amorphous AlOF, reaction Al* + 3 F* + pyridine(g) → Al vacancy + AlF3(py)(g) (py = pyridine) at a top Al atom (originally bonded to 4 F and 2 O), in a rebuilt form of the surface, 1.39 nm² cell; ωB97M-V//r2SCAN+rVV10 (remark: not checked against measurements; one site of one small amorphous model); net reaction energy per atom removed: 3.47 eV
m-ZrO2(-111) fluorinated to 18.0 F per nm², reaction Zr* + 4 F* + CO(g) → Zr vacancy + ZrF4(CO)(g) at a top Zr atom (originally bonded to already come out onto the surface, 6.4 Å from its site, and has 6 F), in a rebuilt form of the surface, 1.33 nm² cell; r2SCAN+rVV10 (remark: not checked against measurements; the surface has many rebuilt forms, and lower ones may exist; the surface is metastable, as it has a lower form); net reaction energy per atom removed: 2.19 eV
ScF3 bulk (Pm-3m), etch reaction ScF3(s) + C2H6(g) → ScF2(C2H5)(g) + HF(g); rev-vdW-DF2//r2SCAN+rVV10 (remark: only r2SCAN+rVV10 has a lab check's verdict); net reaction energy per atom removed: 5.79 eV
F-terminated bixbyite In2O3(111) (3.4 F nm⁻²), reaction In* + 3 F* + SiBr4(g) → In vacancy + InF2Br(g) + SiFBr3(g) at a top In atom (originally bonded to 3 O and 3 F), 1.78 nm² cell; r2SCAN+rVV10 (remark: this method missed its lab check on which materials etch); net reaction energy per atom removed: 5.21 eV
(0001) facet of LaF3, reaction La* + 3 F* + 3 Al(CH3)3(g) → La vacancy + La(CH3)3(g) + 3 AlF(CH3)2(g) at a top La atom (originally bonded to 9 F), 1.33 nm² cell; ωB97M-V//r2SCAN+rVV10 (remark: r2SCAN+rVV10 missed its lab check on which materials etch); net reaction energy per atom removed: 8.66 eV
α-AlF3(01-12) plus one AlF3 unit, reaction Al* + 3 F* + 2 Sn(acac)2(g) → AlF(acac)2(g) + 2 SnF(acac)(g) at the added Al atom (originally bonded to 5 F), 1.92 nm² cell; rev-vdW-DF2//r2SCAN+rVV10 (remark: r2SCAN+rVV10 missed its lab check on which materials etch); net reaction energy per atom removed: 1.46 eV
chlorinated (-111)-oriented slab of monoclinic HfO2 with 9.2 × 10¹⁴ chlorine atoms per cm², reaction Hf* + 4 Cl* + 4 CH4(g) → Hf vacancy + Hf(CH3)4(g) + 4 HCl(g) at a top Hf atom (originally bonded to 4 O and 3 Cl), 1.31 nm² cell; r2SCAN+rVV10 (remark: this method missed its lab check on which materials etch; includes the strain of a crowded layer; may include a rearrangement of the surface); net reaction energy per atom removed: 10.61 eV
β-phase ZrF4(-111), reaction Zr* + 4 F* + 2 CH3OH(g) → Zr vacancy + ZrF2(OCH3)2(g) + 2 HF(g) at a top Zr atom (originally bonded to 6 F), 1.80 nm² cell; HSE06-D3(BJ)//r2SCAN+rVV10 (remark: r2SCAN+rVV10 missed its lab check on which materials etch); net reaction energy per atom removed: 3.15 eV
NiF2(110), reaction Ni* + 2 F* + CH4(g) → Ni vacancy + NiF(CH3)(g) + HF(g) at a top Ni atom (originally bonded to 5 F), 1.20 nm² cell; r2SCAN+rVV10 (remark: this method missed its lab check on which materials etch); net reaction energy per atom removed: 6.93 eV
m-ZrO2(-111) fluorinated to 18.0 F per nm², reaction Zr* + 4 F* + 4 CH3OH(g) → Zr vacancy + Zr(OCH3)4(g) + 4 HF(g) at a top Zr atom (originally bonded to already come out onto the surface, 6.4 Å from its site, and has 6 F), in a rebuilt form of the surface, 1.33 nm² cell; rev-vdW-DF2//r2SCAN+rVV10 (remark: r2SCAN+rVV10 missed its lab check on which materials etch; the surface has many rebuilt forms, and lower ones may exist; the surface is metastable, as it has a lower form); net reaction energy per atom removed: 3.82 eV
Cu(111) with an adatom, reaction Cu* + 2 HCOOH(g) → Cu(HCOO)2(g) + H2(g) at the added Cu atom (originally bonded to 3 Cu), 1.37 nm² cell; r2SCAN+rVV10 (remark: not checked against measurements); net reaction energy per atom removed: 0.69 eV
MgCl2 bulk (R-3m), etch reaction MgCl2(s) + N2H4(g) → MgCl2(N2H4)(g); ωB97M-V//r2SCAN+rVV10 (remark: only r2SCAN+rVV10 has a lab check's verdict); net reaction energy per atom removed: 1.36 eV
fluorinated α-Al2O3(0001), θ(F) = 10.2 nm⁻², reaction Al* + 3 F* + 2 H2(g) → Al vacancy + AlH2F(g) + 2 HF(g) at a top Al atom (originally bonded to 3 F and 3 O), in a rebuilt form of the surface, 1.37 nm² cell; rev-vdW-DF2//r2SCAN+rVV10 (remark: r2SCAN+rVV10 missed its lab check on which materials etch; the starting site has a lower form; the surface has many rebuilt forms, and lower ones may exist); net reaction energy per atom removed: 7.31 eV
β-ZrF4(100) with one extra ZrF4 unit, reaction Zr* + 4 F* + 3 SiCl4(g) → ZrFCl3(g) + 3 SiFCl3(g) at the added Zr atom (originally bonded to 6 F), 1.54 nm² cell; rev-vdW-DF2//r2SCAN+rVV10 (remark: r2SCAN+rVV10 missed its lab check on which materials etch); net reaction energy per atom removed: 0.58 eV
(110) facet of CuCl, reaction Cu* + Cl* + NH3(g) → Cu vacancy + Cu(NH2)(g) + HCl(g) at a top Cu atom (originally bonded to 3 Cl), 1.60 nm² cell; rev-vdW-DF2//r2SCAN+rVV10 (remark: r2SCAN+rVV10 missed its lab check on which materials etch; the whole slab distorted, so it may not be the real surface); net reaction energy per atom removed: 3.89 eV
fluorinated beta-Ga2O3(010), 11.6 F/nm², reaction Ga* + 3 F* + 2 HI(g) → Ga vacancy + GaFI2(g) + 2 HF(g) at a top Ga atom (originally bonded to 3 F and 2 O), 1.37 nm² cell; r2SCAN+rVV10 (remark: this method missed its lab check on which materials etch; the surface is metastable, as it has a lower form); net reaction energy per atom removed: 3.76 eV
HfF4 bulk (C2/c), etch reaction HfF4(s) + C2H6(g) → HfF3(C2H5)(g) + HF(g); ωB97M-V//r2SCAN+rVV10 (remark: only r2SCAN+rVV10 has a lab check's verdict); net reaction energy per atom removed: 5.07 eV
SnO2(110) (rutile, fluorinated, F coverage 9.3 nm⁻²), reaction Sn* + 4 F* + 2 Hacac(g) → Sn vacancy + SnF2(acac)2(g) + 2 HF(g) at a top Sn atom (originally bonded to 5 O and 1 F), 1.29 nm² cell; HSE06-D3(BJ)//r2SCAN+rVV10 (remark: r2SCAN+rVV10 missed its lab check on which materials etch; sensitive to the slab's thickness); net reaction energy per atom removed: 4.81 eV
YF3(010), reaction Y* + 3 F* + 2 Hacac(g) → Y vacancy + YF(acac)2(g) + 2 HF(g) at a top Y atom (originally bonded to 8 F), 1.66 nm² cell; ωB97M-V//r2SCAN+rVV10 (remark: r2SCAN+rVV10 missed its lab check on which materials etch); net reaction energy per atom removed: 5.30 eV
LiF bulk (Fm-3m), etch reaction LiF(s) + H(Me2amd)(g) → Li(Me2amd)(g) + HF(g) (Me2amd = N,N'-dimethylacetamidinate); HSE06-D3(BJ)//r2SCAN+rVV10 (remark: only r2SCAN+rVV10 has a lab check's verdict); net reaction energy per atom removed: 3.50 eV
fluorinated w-ZnO(10-10) (11.9 F/nm²), reaction Zn* + 2 F* + 2 HNMe2(g) → Zn vacancy + Zn(NMe2)2(g) + 2 HF(g) at a top Zn atom (originally bonded to 4 F and 1 O), 1.34 nm² cell; rev-vdW-DF2//r2SCAN+rVV10 (remark: r2SCAN+rVV10 missed its lab check on which materials etch; the last uptake includes an O atom's return to its site; the surface is metastable, as it has a lower form); net reaction energy per atom removed: 3.36 eV
fluorinated anatase TiO2(101), with 10.3 F per nm², reaction Ti* + 4 F* + 4 Hacac(g) → Ti vacancy + Ti(acac)4(g) + 4 HF(g) at a top Ti atom (originally bonded to 4 O and 2 F), 1.16 nm² cell; RPBE//r2SCAN+rVV10 (remark: r2SCAN+rVV10 missed its lab check on which materials etch); net reaction energy per atom removed: 4.43 eV
LaCl3 bulk (P63/m), etch reaction LaCl3(s) + 2 CH4(g) → LaCl(CH3)2(g) + 2 HCl(g); r2SCAN+rVV10; net reaction energy per atom removed: 9.07 eV
(10-14) facet of NiCl2, reaction Ni* + 2 Cl* + dmpe(g) → Ni vacancy + NiCl2(dmpe)(g) (dmpe = 1,2-bis(dimethylphosphino)ethane) at a top Ni atom (originally bonded to 5 Cl), 1.44 nm² cell; rev-vdW-DF2//r2SCAN+rVV10 (remark: not checked against measurements; another spin state is close in energy); net reaction energy per atom removed: -0.52 eV